Simulation summary

- amorphous Ga-Zn mixed oxide with a molar Ga-to-Zn ratio of 5:1, Ga atom (with a share of the trapped electrons; neighbours O at 1.94, 1.96 and 1.98 Å; nearest metal Ga at 2.87 Å; 1.65 Å from the defect) at an O vacancy (charge 0; the missing O was bonded to 3 Ga; nearest metals Ga at 1.6 Å, Ga at 1.7 Å, Ga at 2.1 Å, Zn at 2.8 Å and Ga at 3.0 Å): DFT-r2SCAN (remark: such values missed their lab check; a learned potential made the glass) quadrupole coupling C_Q of ⁷¹Ga -29.6 MHz, field-gradient asymmetry η 0.26
- In-Ga-Zn oxide (amorphous, 2:3:1 metal atomic ratio), Ga atom (bonded to 4 O at 1.83 to 1.88 Å) (the lower in coupling of 2 such), defect-free quenched configuration #5: HSE06 on r²SCAN geometries (remark: such values missed their lab check; a learned potential made the glass) quadrupole coupling C_Q of ⁷¹Ga -15.5 MHz
- In-Ga-Zn oxide (amorphous, 1:4:1 metal atomic ratio), Ga atom (bonded to 5 O; 3.98 Å from the defect) at an O vacancy holding one H (charge -1; as H on metal; the missing O was bonded to 2 Ga and 1 Zn; nearest metals Ga at 1.5 Å, Ga at 1.5 Å, Zn at 2.1 Å, Zn at 3.5 Å and Zn at 3.6 Å): HSE06 on r²SCAN geometries (remark: such values missed their lab check; a learned potential made the glass; metals trap two of the electrons, and in HSE06 such forms are almost never as stable as charge +1) quadrupole coupling C_Q of ⁷¹Ga -23.6 MHz
- amorphous Ga-Zn mixed oxide with a molar Ga-to-Zn ratio of 1:2, Ga atom (bonded to 4 O at 1.81 to 1.87 Å) (the higher in coupling of 2 such), defect-free quenched configuration #5: DFT-r2SCAN (remark: such values missed their lab check; a learned potential made the glass) quadrupole coupling C_Q of ⁷¹Ga 13.4 MHz, field-gradient asymmetry η 0.45